Simulation summary

Ni31Si12 (P321), C_i | DFT (r2SCAN) | interstitial carbon binding energy -1.67 eV | excess volume of the cell with one added C atom over the pristine cell 8.0 Å3 | difference in total cell magnetic moment (with minus without one interstitial C atom) 0.00 μ_B
Hg3BeTe4 (P-43m), C_i | r2SCAN+rVV10 | interstitial carbon binding energy -4.49 eV | excess volume of the cell with one added C atom over the pristine cell 8.5 Å3 | difference in total cell magnetic moment (with minus without one interstitial C atom) 0.00 μ_B
Ti2ZnN (Cmcm), C_i | DFT (r2SCAN) | interstitial carbon binding energy 0.40 eV | excess volume of the cell with one added C atom over the pristine cell 3.6 Å3 | difference in total cell magnetic moment (with minus without one interstitial C atom) 0.00 μ_B
Zr6N5 (C2/m), C_i | DFT (r2SCAN) | interstitial carbon binding energy 1.80 eV | excess volume of the cell with one added C atom over the pristine cell 1.4 Å3 | difference in total cell magnetic moment (with minus without one interstitial C atom) 0.00 μ_B
GaTi4N3 (P63/mmc), interstitial C | DFT (r2SCAN) | interstitial carbon binding energy -2.22 eV | excess volume of the cell with one added C atom over the pristine cell 5.7 Å3 | difference in total cell magnetic moment (with minus without one interstitial C atom) 0.00 μ_B
Ti5Ge4 (Pnma), C_i | DFT (r2SCAN) | interstitial carbon binding energy -1.32 eV | excess volume of the cell with one added C atom over the pristine cell 5.4 Å3 | difference in total cell magnetic moment (with minus without one interstitial C atom) 0.00 μ_B
Zr6As2O (C2/m), C_i | DFT (r2SCAN) | interstitial carbon binding energy 2.26 eV | excess volume of the cell with one added C atom over the pristine cell 3.7 Å3 | difference in total cell magnetic moment (with minus without one interstitial C atom) 0.00 μ_B
alpha-pentatantalum trisilicide (I4/mcm), C_i | DFT (r2SCAN) | interstitial carbon binding energy -1.68 eV | excess volume of the cell with one added C atom over the pristine cell 8.7 Å3 | difference in total cell magnetic moment (with minus without one interstitial C atom) 0.00 μ_B
MnP-type nickel monosilicide (Pnma), C_i | DFT (r2SCAN) | interstitial carbon binding energy -3.13 eV | excess volume of the cell with one added C atom over the pristine cell 10.2 Å3 | difference in total cell magnetic moment (with minus without one interstitial C atom) 0.00 μ_B
CaCu6O8 (Fm-3m), C_i | DFT (r2SCAN) (remark: with the framework broken) | interstitial carbon binding energy 0.92 eV
MgHg2Se3 (Imm2), C_i | r2SCAN+rVV10 | interstitial carbon binding energy -4.68 eV | excess volume of the cell with one added C atom over the pristine cell 3.6 Å3 | difference in total cell magnetic moment (with minus without one interstitial C atom) 0.00 μ_B
Mn4Ni15Ga (P4/mmm), C_i | DFT (r2SCAN) | interstitial carbon binding energy -0.34 eV | excess volume of the cell with one added C atom over the pristine cell 7.7 Å3 | difference in total cell magnetic moment (with minus without one interstitial C atom) -1.08 μ_B
Ba4AlSi3 (Pmm2), C_i | DFT (r2SCAN) (remark: with the framework broken) | interstitial carbon binding energy -0.52 eV
monoclinic cobalt monogermanide (C2/m), C_i | DFT (r2SCAN) | interstitial carbon binding energy -2.15 eV | excess volume of the cell with one added C atom over the pristine cell 10.8 Å3 | difference in total cell magnetic moment (with minus without one interstitial C atom) 0.00 μ_B
Ti2Ge3Si (C222_1), C_i | DFT (r2SCAN) | interstitial carbon binding energy -2.44 eV | excess volume of the cell with one added C atom over the pristine cell 10.8 Å3 | difference in total cell magnetic moment (with minus without one interstitial C atom) 0.00 μ_B
Y3Pd4 (R-3), C_i | DFT (r2SCAN) | interstitial carbon binding energy -1.39 eV | excess volume of the cell with one added C atom over the pristine cell 5.9 Å3 | difference in total cell magnetic moment (with minus without one interstitial C atom) 0.00 μ_B
gamma-Nb4N3 (I4/mmm), C_i | DFT (r2SCAN) | interstitial carbon binding energy 0.48 eV | excess volume of the cell with one added C atom over the pristine cell 3.5 Å3 | difference in total cell magnetic moment (with minus without one interstitial C atom) 0.00 μ_B
HfTaN (P4/nmm), interstitial C | DFT (PBEsol) | interstitial carbon binding energy 0.35 eV | excess volume of the cell with one added C atom over the pristine cell 5.1 Å3 | difference in total cell magnetic moment (with minus without one interstitial C atom) 0.00 μ_B
Hf5N2 (C2/c), C_i | DFT (r2SCAN) | interstitial carbon binding energy 1.62 eV | excess volume of the cell with one added C atom over the pristine cell 2.6 Å3 | difference in total cell magnetic moment (with minus without one interstitial C atom) 0.00 μ_B
WPd4 (R-3m), C_i | DFT (r2SCAN) | interstitial carbon binding energy -0.49 eV | excess volume of the cell with one added C atom over the pristine cell 7.8 Å3 | difference in total cell magnetic moment (with minus without one interstitial C atom) 0.00 μ_B
hexagonal Pd2Ge (P-62m), C_i | DFT (r2SCAN) | interstitial carbon binding energy -3.18 eV | excess volume of the cell with one added C atom over the pristine cell 7.7 Å3 | difference in total cell magnetic moment (with minus without one interstitial C atom) 0.00 μ_B
Ag2BeSnTe4 (I-42m), C_i | r2SCAN+rVV10 | interstitial carbon binding energy -3.69 eV | excess volume of the cell with one added C atom over the pristine cell 6.5 Å3 | difference in total cell magnetic moment (with minus without one interstitial C atom) 0.00 μ_B
Hf2BBi (P6_3/mmc), C_i | DFT (r2SCAN) (remark: with the framework broken) | interstitial carbon binding energy -1.16 eV
HfTaPd6 (P4/mmm), interstitial C | DFT (r2SCAN) | interstitial carbon binding energy -1.06 eV | excess volume of the cell with one added C atom over the pristine cell 8.5 Å3 | difference in total cell magnetic moment (with minus without one interstitial C atom) 0.00 μ_B
Fe2GeSi (P4/mmm), interstitial C | DFT (r2SCAN) | interstitial carbon binding energy -2.16 eV | excess volume of the cell with one added C atom over the pristine cell 12.9 Å3 | difference in total cell magnetic moment (with minus without one interstitial C atom) 3.81 μ_B
CrPt2 (I4/mmm), C_i | DFT (r2SCAN) | interstitial carbon binding energy -2.32 eV | excess volume of the cell with one added C atom over the pristine cell 6.4 Å3 | difference in total cell magnetic moment (with minus without one interstitial C atom) 0.19 μ_B
monoclinic SrBiO3, C_i | DFT (r2SCAN) | interstitial carbon binding energy 1.24 eV | excess volume of the cell with one added C atom over the pristine cell 36.0 Å3 | difference in total cell magnetic moment (with minus without one interstitial C atom) 0.00 μ_B
alpha-silicon nitride, C_i | DFT (r2SCAN) (remark: with the framework broken) | interstitial carbon binding energy -6.23 eV
wadsleyite (magnesium orthosilicate) (Imma), C_i | DFT (r2SCAN) (remark: with the framework broken) | interstitial carbon binding energy -6.26 eV
Sr2AuGe2 (C2/m), C_i | DFT (r2SCAN) (remark: with the framework broken) | interstitial carbon binding energy -1.47 eV
YZrN2 (R-3m), interstitial C | DFT (r2SCAN) (remark: with one N atom pushed out of its site) | interstitial carbon binding energy -3.55 eV | excess volume of the cell with one added C atom over the pristine cell 12.8 Å3
β-strontium aluminate (P6_3), C_i | DFT (r2SCAN) | interstitial carbon binding energy -5.35 eV | excess volume of the cell with one added C atom over the pristine cell 9.6 Å3 | difference in total cell magnetic moment (with minus without one interstitial C atom) 0.00 μ_B